{"formula": "triclinic C14H19N7", "sg": "P-1, no. 2", "xc": "r²SCAN + SOC", "valence spin splitting [meV]": 0.00, "valence spin splitting coefficient α [eV Å]": 0.00, "conduction spin splitting [meV]": 0.00, "conduction spin splitting coefficient α [eV Å]": 0.00}
{"formula": "orthorhombic calcium yttrium iron oxide CaYFe2O6", "sg": "Pmn2_1, no. 31", "xc": "r²SCAN+U", "nearest neighbours (Fe–O) [Å]": 1.93, "nearest neighbours (Y–O) [Å]": 2.28, "nearest neighbours (Ca–O) [Å]": 2.31}
{"formula": "monoclinic lanthanum manganese nitride LaMnN3", "sg": "C2/m, no. 12", "xc": "HSE06 hybrid DFT", "computed band gap [eV]": 1.93}
{"formula": "tetragonal lanthanum nickel palladium antimonide La2NiPd3Sb4", "sg": "P-4m2, no. 115", "xc": "r2SCAN meta-GGA", "computed band gap [eV]": 0.00}
{"formula": "ZrCu2Ga3", "sg": "Cmmm", "xc": "r2SCAN meta-GGA", "electrons per atom (filled shells, Ga 4p)": 2.3, "band centre from the Fermi level (filled shells, Ga 4p) [eV]": -3.68}
{"formula": "monoclinic intermetallic Ba2PdIn3", "sg": "Cm, no. 8", "xc": "r2SCAN meta-GGA", "reflectance (450 nm) [%]": 48, "reflectance (550 nm) [%]": 48, "reflectance (633 nm) [%]": 53, "reflectance (650 nm) [%]": 54}
{"formula": "orthorhombic thallium magnesium indium bromide TlMgIn2Br5", "sg": "Cmc2_1, no. 36", "xc": "r²SCAN+rVV10", "electrons per atom (filled shells, Br 4p)": 5.5, "band centre from the valence band top (filled shells, Br 4p) [eV]": -2.48}
{"formula": "LaPd4As2", "sg": "Cmmm", "xc": "r2SCAN meta-GGA", "field gradient Vzz (La) [×10²¹ V/m²]": -6.10, "field gradient's asymmetry (La)": 0.29, "quadrupole coupling size (La) [MHz]": 30.4, "highest NQR line (La) [MHz]": 6.45, "field gradient Vzz (As) [×10²¹ V/m²]": 16.0, "field gradient's asymmetry (As)": 0.13}
{"formula": "TiNb2C3", "sg": "C2/m", "xc": "r2SCAN meta-GGA", "shear modulus [GPa]": 212, "Young's modulus [GPa]": 514, "Poisson ratio": 0.21, "density [g/cm³]": 6.85, "hydrostatic bulk modulus [GPa]": 296, "universal anisotropy index": 0.10}
{"formula": "KNa4I5", "sg": "Immm", "xc": "r²SCAN+rVV10", "volume [Å³ per atom]": 34.9}
{"formula": "orthorhombic hafnium iron silicide HfFeSi2", "sg": "Pnma, no. 62", "xc": "r2SCAN meta-GGA", "electrons per atom (filled shells, Hf 5d)": 3.3, "band centre from the Fermi level (filled shells, Hf 5d) [eV]": -3.23, "electrons per atom (filled shells, Fe 3d)": 7.1, "band centre from the Fermi level (filled shells, Fe 3d) [eV]": -1.91, "electrons per atom (filled shells, Si 3p)": 2.8, "band centre from the Fermi level (filled shells, Si 3p) [eV]": -4.29}
{"formula": "tetragonal strontium platinum aluminum germanide SrPt2AlGe", "sg": "P4/nmm, no. 129", "xc": "r2SCAN meta-GGA", "nearest neighbours (Pt–Ge) [Å]": 2.54, "nearest neighbours (Pt–Al) [Å]": 2.55, "nearest neighbours (Sr–Ge) [Å]": 3.28}
{"formula": "monoclinic Y3GeOS", "sg": "P2_1/m, no. 11", "xc": "r2SCAN meta-GGA", "interband ε2 (0.5 eV)": 18, "interband ε2 (0.75 eV)": 16, "interband ε2 (1 eV)": 12, "interband ε2 (1.25 eV)": 9.4, "interband ε2 (1.5 eV)": 7.9, "interband ε2 (2 eV)": 8.3}
{"formula": "tetragonal strontium gold phosphide Sr8AuP5", "sg": "I-4, no. 82", "xc": "r²SCAN+rVV10", "shear modulus [GPa]": 26.1, "Young's modulus [GPa]": 64.8, "Poisson ratio": 0.24, "density [g/cm³]": 4.40, "hydrostatic bulk modulus [GPa]": 42.0, "universal anisotropy index": 0.47}
{"formula": "trigonal thallium gadolinium molybdenum oxide TlGdMo2O8", "sg": "P-3m1, no. 164", "xc": "r2SCAN meta-GGA", "site moments (Gd) [μB]": 6.85}
{"formula": "monoclinic rubidium indium neptunium sulfide Rb3InNp2S6", "sg": "C2/m, no. 12", "xc": "HSE06 hybrid DFT", "computed least direct gap [eV]": 1.27}
{"formula": "monoclinic barium zinc ruthenium oxide Ba6ZnRu2O12", "sg": "C2/m, no. 12", "xc": "r2SCAN meta-GGA", "bulk modulus [GPa]": 100}
{"formula": "tetragonal cesium vanadium oxide Cs2V4O9", "sg": "I-42d, no. 122", "xc": "r²SCAN+U", "elastic constant (C11) [GPa]": 91.2, "elastic constant (C12) [GPa]": 36.1, "elastic constant (C13) [GPa]": 21.2, "elastic constant (C33) [GPa]": 60.3, "elastic constant (C44) [GPa]": 11.8, "elastic constant (C66) [GPa]": 32.4}
{"formula": "monoclinic NbAg3I2F6", "sg": "C2/m, no. 12", "xc": "r2SCAN meta-GGA", "nearest neighbours (Nb–F) [Å]": 1.91, "nearest neighbours (Ag–I) [Å]": 2.70}
{"formula": "triclinic Cu3Cr4P6O24", "sg": "P-1, no. 2", "xc": "r²SCAN+U shifted to the HSE06 gap", "refractive index at 589 nm (at 44° from c)": 1.82, "refractive index at 589 nm (at 15° from a)": 1.88, "refractive index at 589 nm (at 19° from b)": 1.95}
{"formula": "tetragonal lanthanum manganese aluminum oxide La2MnAlO6", "sg": "P4/mmm, no. 123", "xc": "r²SCAN+U", "plasma frequency [eV]": 1.89, "rms Fermi velocity [×10⁵ m/s]": 4.45, "resistivity times mean free path [×10⁻¹⁶ Ω m²]": 69.8, "lowest plasma frequency [eV]": 0.01, "highest plasma frequency [eV]": 2.31, "resistivity times mean free path along best axis [×10⁻¹⁶ Ω m²]": 46.5}
{"formula": "tetragonal lanthanum indium antimonide La5In2Sb", "sg": "I4/mcm, no. 140", "xc": "r2SCAN meta-GGA", "quadrupole coupling size (Sb) [MHz]": 134, "highest NQR line (Sb) [MHz]": 40.3}
{"formula": "orthorhombic sodium trichloride (NaCl3)", "sg": "Pnma, no. 62", "xc": "r2SCAN meta-GGA", "electron density of states mass [m_e]": 6.8, "effective density of conduction states at 300 K [per cm³]": 4.5e+20, "distance to the next conduction band [eV]": 0.00, "hole mass [m_e]": 6.1, "hole density of states mass [m_e]": 9.6, "effective density of valence states at 300 K [per cm³]": 7.4e+20}
{"formula": "orthorhombic rubidium tin hydride RbSnH3", "sg": "Pnma, no. 62", "xc": "r2SCAN meta-GGA", "nearest neighbours (Sn–H) [Å]": 1.80, "nearest neighbours (Rb–H) [Å]": 3.00}
{"formula": "TaNiAu2", "sg": "P4mm", "xc": "r2SCAN meta-GGA", "permittivity at 633 nm (ε1)": -12, "permittivity at 633 nm (ε2)": 19}
{"formula": "TlPuCl4", "sg": "C2/c", "xc": "r²SCAN+rVV10 shifted to the HSE06 gap", "refractive index at long wavelengths": 1.81, "electronic permittivity": 3.26, "refractive index at 589 nm": 1.84, "birefringence at long wavelengths": 0.049, "birefringence at 589 nm": 0.052, "Abbe number": 36}
{"formula": "MgFeCo2C", "sg": "C2/m", "xc": "r2SCAN meta-GGA", "nearest neighbours (Co–C) [Å]": 1.92, "nearest neighbours (Fe–C) [Å]": 1.92, "nearest neighbours (Mg–Co) [Å]": 2.66}
{"formula": "orthorhombic indium gallium nitride InGaN2", "sg": "Pmc2_1, no. 26", "xc": "r2SCAN meta-GGA", "mean Bader charge (In) [e]": 1.56, "mean Bader charge (Ga) [e]": 1.64, "mean Bader charge (N) [e]": -1.60}
{"formula": "SrBiCuOSe2", "sg": "P21/m", "xc": "r2SCAN meta-GGA", "r2SCAN gap without the coupling [eV]": 1.28}
{"formula": "orthorhombic francium cobalt oxide FrCoO2", "sg": "Cmcm, no. 63", "xc": "r²SCAN+U", "electron mass (along c) [m_e]": 0.71, "electron mass (along a) [m_e]": 6.5}
{"formula": "orthorhombic intermetallic Mg5RhCu", "sg": "Cmcm, no. 63", "xc": "r2SCAN meta-GGA", "mean Bader charge (Mg) [e]": 1.42, "mean Bader charge (Rh) [e]": -4.74, "mean Bader charge (Cu) [e]": -2.35}
{"formula": "TiPd6Cu5", "sg": "Cmmm", "xc": "r2SCAN meta-GGA", "resistivity times mean free path along worst axis [×10⁻¹⁶ Ω m²]": 18.7}